First-principles data

IrNiCu4Ag (Cm)
functional: hybrid DFT (HSE06)
ΔHf: 0.20 eV/atom

orthorhombic Ni4GeSi3 (Cmc21, No. 36)
functional: DFT (PBEsol)
ΔHf: -0.52 eV/atom

cubic Ba6SnGeO2 (Fm-3m, No. 225)
functional: AM05
ΔHf: -1.49 eV/atom

YLu2AlLa12O4 (Pmm2)
functional: r2SCAN+D3(BJ)
ΔHf: -1.29 eV/atom

Cs2KCrBr6 (Fm-3m)
functional: DFT (PBEsol)
ΔHf: -1.52 eV/atom

tetragonal Cs2AlHF4 (P4/mmm, No. 123)
functional: DFT (r2SCAN)
ΔHf: -2.86 eV/atom

monoclinic V4CoRh5Pt2 (C2/m, No. 12)
functional: DFT (r2SCAN)
ΔHf: -0.39 eV/atom

tetragonal V2MoWPd8 (I4/mmm, No. 139)
functional: OFR2
remark: doubtful: it includes the strain energy of another functional's geometry
ΔHf: -0.17 eV/atom

tetragonal Zr5Se4 (I4/m, No. 87)
functional: AM05
remark: doubtful: it includes the strain energy of another functional's geometry
ΔHf: -1.22 eV/atom

trigonal Fe2Te (P-3m1, No. 164)
functional: HSE06+D3(BJ)
remark: doubtful: it includes the strain energy of another functional's geometry
ΔHf: -0.06 eV/atom

In3Al3NP5 (P3m1)
functional: PET-OMat-S (machine-learned potential)
ΔHf: -0.32 eV/atom

monoclinic InSb5Se4Te5 (Cm, No. 8), 2D sheet, 1 layer
functional: r2SCAN+D3(BJ)
ΔHf: -0.18 eV/atom

Ge3As2P (C2/m)
functional: PBEsol+D3(BJ)
remark: doubtful: it includes the strain energy of another functional's geometry
ΔHf: 0.02 eV/atom

tetragonal PtGaAl4 (I41/amd, No. 141)
functional: hybrid DFT (HSE06)
remark: doubtful: it includes the strain energy of another functional's geometry
ΔHf: -0.57 eV/atom

diindium pentatelluride(I)
functional: DFT-LDA
remark: doubtful: it includes the strain energy of another functional's geometry
ΔHf: -0.17 eV/atom
expt.: In2Te5 (phase not stated): formation enthalpy = -175.3 kJ/mol (298.15 K)

hexagonal Nb6CuAsP (P-6, No. 174)
functional: DFT (PBEsol)
ΔHf: -0.41 eV/atom

tetragonal Mg3Ge2 (P43212, No. 96)
functional: PET-MAD-S 1.6 (machine-learned potential)
ΔHf: -0.15 eV/atom

NbIrCuAl (F-43m)
functional: LAK
remark: doubtful: it includes the strain energy of another functional's geometry
ΔHf: -0.59 eV/atom

hexagonal YScPd (P-62m, No. 189)
functional: hybrid DFT (HSE06)
remark: doubtful: it includes the strain energy of another functional's geometry
ΔHf: -0.75 eV/atom

Fe3Co5Pd2 (P3m1)
functional: SevenNet-0 (machine-learned potential)
ΔHf: 0.14 eV/atom

cubic calcium fluorotitanate (CaTiF6) (Fm-3m, No. 225)
functional: DFT (PBEsol)
ΔHf: -3.67 eV/atom

orthorhombic Li2MnBr2Cl2 (Pmm2, No. 25)
functional: SCAN
remark: doubtful: it includes the strain energy of another functional's geometry
ΔHf: -1.74 eV/atom

monoclinic MoVTe4 (Cm, No. 8), 2D sheet, 1 layer
functional: HSE06+D3(BJ)
remark: doubtful: it includes the strain energy of another functional's geometry
ΔHf: -0.13 eV/atom

orthorhombic CsRbTlBi (Imm2, No. 44)
functional: PET-OMat-S (machine-learned potential)
ΔHf: -0.27 eV/atom

monoclinic Ni2Pt2TiSi3 (P2, No. 3)
functional: DFT (r2SCAN)
ΔHf: -0.47 eV/atom

tetragonal lithium aluminum diselenide (LiAlSe2) (I-42d, No. 122)
functional: DFT (PBEsol)
ΔHf: -1.05 eV/atom

tetragonal Ni3Ge (I4/mmm, No. 139)
functional: DFT (r2SCAN)
ΔHf: -0.20 eV/atom
expt.: Ni3Ge (Pm-3m): formation enthalpy = -117 kJ/mol, or -0.303 eV/atom

rhombohedral Hf2TiTe6 (R-3, No. 148), 2D sheet, 1 layer
functional: HSE06+D3(BJ)
remark: doubtful: it includes the strain energy of another functional's geometry
ΔHf: -0.71 eV/atom

hexagonal V2Cl3Br3 (P-62m, No. 189)
functional: SCAN+rVV10
remark: doubtful: it includes the strain energy of another functional's geometry
ΔHf: -1.47 eV/atom

orthorhombic Sc6Cd5Si (Cmmm, No. 65)
functional: MACE-MPA-0 (machine-learned potential)
ΔHf: -0.35 eV/atom

monoclinic Sn2PtS5Se (Cm, No. 8), 2D sheet, 1 layer
functional: r2SCAN+D3(BJ)
ΔHf: -0.50 eV/atom

monoclinic Ga4B2N4AsP (Cm, No. 8)
functional: DFT (r2SCAN)
ΔHf: -0.43 eV/atom